Task: estimate the LDA result for perovskite-type CaHfO3 (monodomain P21/c phase under (111) epitaxial strain of +2%, referred to pseudocubic axes a ≤ b ≤ c, fixed-strain response at 0 K) (remark: not checked against measurements).
Answer: static relative permittivity ε_r (lowest principal value) 24.5, intermediate principal value of the static permittivity tensor 25.8 and static dielectric constant κ along the highest-permittivity principal axis 47.8

Q: What does GGA-PBEsol give for perovskite BaTiO3 with 1 Ga for Ti and 1 Nb for Ti in 8 formula units (lowest arrangement found, stress-free, space group Cm, pseudocubic axes a ≤ b ≤ c, single domain at 0 K and fixed strain) (remark: the same calculation in r2SCAN+rVV10 missed its lab check; the cell is polar, so this may be a frozen ferroelectric's response)?
A: The static relative permittivity ε_r (lowest principal value) is 38.5, the intermediate principal value of the static permittivity tensor is 79.3 and the static dielectric constant κ along the highest-permittivity principal axis is 90.9.

Q: What does r²SCAN+rVV10 with PBEsol's Born charges and ε∞ give for Zr-substituted perovskite SrTiO3 (1 Zr on Ti sites per 4 formula units) ((001) film, +2% biaxial strain, space group P1, pseudocubic axes with a ≤ b, single domain, T = 0 K, constant strain) (remark: this method missed its lab check; for one orientation of the dopants; the cell is polar, so this may be a frozen ferroelectric's response; omits the quantum motion that keeps real SrTiO3 non-polar)?
A: The static relative permittivity ε_r (lowest principal value) is 49.0, the intermediate principal value of the static permittivity tensor is 65.5 and the static dielectric constant κ along the highest-permittivity principal axis is 75.1.

Q: What does LDA give for perovskite-type SrHfO3 (film with -2% equibiaxial strain in the (001) plane, P21/m symmetry, axes a_pc ≤ b_pc, monodomain, cell fully clamped, 0 K) (remark: not checked against measurements)?
A: The static relative permittivity ε_r (lowest principal value) is 21.6, the intermediate principal value of the static permittivity tensor is 24.3 and the static dielectric constant κ along the highest-permittivity principal axis is 33.7.

Q: What does r²SCAN+rVV10 with PBEsol's Born charges and ε∞ give for Ce-substituted perovskite SrTiO3 (1 Ce on Ti sites per 4 formula units) (stress-free, space group P1, pseudocubic axes a ≤ b ≤ c, single domain at 0 K and fixed strain) (remark: this method missed its lab check; the cell is polar, so this may be a frozen ferroelectric's response; omits the quantum motion that keeps real SrTiO3 non-polar)?
A: The static relative permittivity ε_r (lowest principal value) is 29.7, the intermediate principal value of the static permittivity tensor is 51.1 and the static dielectric constant κ along the highest-permittivity principal axis is 59.5.

Task: estimate the LDA result for the 8-formula-unit SrTiO3 perovskite supercell with 4 La substituted for Sr and 4 Sc for Ti (one SQS supercell relaxed to zero stress, P1 symmetry, a_pc ≤ b_pc ≤ c_pc, monodomain, fixed-strain response at T = 0 K) (remark: the same calculation in r2SCAN+rVV10 missed its lab check; the cell is polar, so this may be a frozen ferroelectric's response; omits the quantum motion that keeps real SrTiO3 non-polar).
Answer: static relative permittivity ε_r (lowest principal value) 50.0, intermediate principal value of the static permittivity tensor 54.4 and static dielectric constant κ along the highest-permittivity principal axis 71.5

Q: What does r²SCAN+rVV10 with PBEsol's Born charges and ε∞ give for the layered Ruddlesden-Popper perovskite Sr5Ti4O13 ((001) film at +0.5% biaxial strain, space group Ccc2, the ideal Ruddlesden-Popper cell's axes a ≤ b, single domain at 0 K and fixed strain) (remark: this method missed its lab check; functionals disagree on whether it's polar; the cell is polar, so this may be a frozen ferroelectric's response; its symmetry isn't settled)?
A: The static relative permittivity ε_r (lowest principal value) is 45.0, the intermediate principal value of the static permittivity tensor is 482 and the static dielectric constant κ along the highest-permittivity principal axis is 880.

Task: estimate the r²SCAN+rVV10 with PBEsol's Born charges and ε∞ result for TiO2:Y,H (rutile, 2 Y_Ti + 2 H_i in 8 f.u.) (lowest arrangement found, stress-free, space group Ima2, the ideal rutile cell's axes a ≤ b, single domain at 0 K and fixed strain) (remark: this method missed its lab check; undoped rutile TiO2 comes out much too soft).
Answer: static relative permittivity ε_r (lowest principal value) 22.3, intermediate principal value of the static permittivity tensor 56.8 and static dielectric constant κ along the highest-permittivity principal axis 59.5

Q: What does LDA give for oxygen-deficient Y-doped rutile TiO2 (2 Ti-site Y and 1 O vacancy in 8 f.u.) (-2% biaxially strained (001) film, most favorable arrangement found, C2 structure, a ≤ b in the ideal rutile setting, single-domain fixed-strain response at 0 K) (remark: the same calculation in r2SCAN+rVV10 missed its lab check; a very soft mode makes the permittivity uncertain normal to the film; the cell is polar, so this may be a frozen ferroelectric's response; its symmetry isn't settled; undoped rutile TiO2 comes out much too soft)?
A: The static relative permittivity ε_r (lowest principal value) is 14.7, the intermediate principal value of the static permittivity tensor is 45.1 and the lower bound on the highest principal static permittivity is 57.

Task: estimate the GGA-PBEsol result for TiO2 in the rutile structure ((110) film strained 25% of the way to the lattice of SnO2, space group Ima2, the ideal rutile cell's axes a ≤ b, single domain at 0 K and fixed strain) (remark: the same calculation in r2SCAN+rVV10 missed its lab check; functionals disagree on whether it's polar; the cell is polar, so this may be a frozen ferroelectric's response; undoped rutile TiO2 comes out much too soft).
Answer: static relative permittivity ε_r (lowest principal value) 123, intermediate principal value of the static permittivity tensor 245 and static dielectric constant κ along the highest-permittivity principal axis 740

Q: What does GGA-PBEsol give for perovskite SrZrO3 ((110) film at 0% biaxial strain, space group P-1, pseudocubic axes a ≤ b, single domain at 0 K and fixed strain) (remark: not checked against measurements)?
A: The static relative permittivity ε_r (lowest principal value) is 34.5, the intermediate principal value of the static permittivity tensor is 37.3 and the static dielectric constant κ along the highest-permittivity principal axis is 40.1.

Q: What does r²SCAN+rVV10 with PBEsol's Born charges and ε∞ give for anatase TiO2 co-doped with 2 Sc substituting for Ti and 2 interstitial Li per 8 formula units (lowest-energy arrangement identified, zero stress, space group P-1, ideal anatase setting with a ≤ b, monodomain, clamped (constant-strain) response at 0 K) (remark: this method missed its lab check; functionals give different space groups)?
A: The static relative permittivity ε_r (lowest principal value) is 20.5, the intermediate principal value of the static permittivity tensor is 44.1 and the static dielectric constant κ along the highest-permittivity principal axis is 141.

Q: What does LDA give for perovskite-type SrTiO3 ((111) film at +0.5% biaxial strain, space group Cc, pseudocubic axes a ≤ b ≤ c, single domain at 0 K and fixed strain) (remark: the same calculation in r2SCAN+rVV10 missed its lab check; a very soft mode makes the permittivity uncertain normal to the film; functionals disagree over twofold along one direction; functionals disagree on how polar it is; the cell is polar, so this may be a frozen ferroelectric's response; omits the quantum motion that keeps real SrTiO3 non-polar)?
A: The static relative permittivity ε_r (lowest principal value) is 630, the intermediate principal value of the static permittivity tensor is 1090 and the static dielectric constant κ along the highest-permittivity principal axis is 1220.

Q: What does LDA give for perovskite-type SrTiO3 co-doped on the Ti sublattice with 1 Y and 1 Nb per 4 formula units (lowest-energy configuration found, zero stress, space group P1, pseudocubic axes a ≤ b ≤ c, single-domain response at 0 K and constant strain) (remark: the same calculation in r2SCAN+rVV10 missed its lab check; the cell is polar, so this may be a frozen ferroelectric's response; omits the quantum motion that keeps real SrTiO3 non-polar)?
A: The static relative permittivity ε_r (lowest principal value) is 33.5, the intermediate principal value of the static permittivity tensor is 43.1 and the static dielectric constant κ along the highest-permittivity principal axis is 61.5.

Task: estimate the LDA result for rutile-phase TiO2 with 1 substitutional Zr on the Ti sublattice per 8-formula-unit supercell (single-domain C2/m phase at 0 K, (110) thin film with 0% in-plane biaxial strain, axes as in undistorted rutile, a ≤ b, strain held fixed) (remark: the same calculation in r2SCAN+rVV10 missed its lab check; for one orientation of the dopants; undoped rutile TiO2 comes out much too soft).
Answer: static relative permittivity ε_r (lowest principal value) 135, intermediate principal value of the static permittivity tensor 152 and static dielectric constant κ along the highest-permittivity principal axis 245

Task: estimate the GGA-PBEsol result for a (111) superlattice composed of the perovskites SrTiO3 and CaZrO3 (1 and 1 cation planes in turn, stress-free, space group Pc, pseudocubic axes a ≤ b ≤ c, single domain at 0 K and fixed strain) (remark: the same calculation in r2SCAN+rVV10 missed its lab check; the cell is polar, so this may be a frozen ferroelectric's response; omits the quantum motion that keeps real SrTiO3 non-polar).
Answer: static relative permittivity ε_r (lowest principal value) 59.3, intermediate principal value of the static permittivity tensor 65.8 and static dielectric constant κ along the highest-permittivity principal axis 72.4